When a (10$\bar{1}$1) slab of TiAg$_{2}$ (space group P6/mmm) (8.9 Å slab) is calculated with hybrid DFT (HSE06) (remark: doubtful: it includes the strain energy of another functional's geometry), the surface formation energy is 1.26 J/m2.

When a (10$\bar{1}$0) slab of TaIrCo (space group P6$_{3}$/mmc) (11.0 Å slab) is calculated with vdW-DF-cx (remark: doubtful: it includes the strain energy of another functional's geometry), the surface formation energy is 3.02 J/m2.

We ran DFT (r2SCAN) on the (010) surface of ScAuSnS2Se (space group Cmcm) (21.0 Å film) and found that its surface formation energy is 0.26 J/m2.

We ran DFT (PBEsol) on a (11$\bar{2}$0) slab of ZnIn$_{4}$P$_{4}$S (space group R3m) (6.2 Å slab) and found that its surface formation energy is 0.67 J/m2.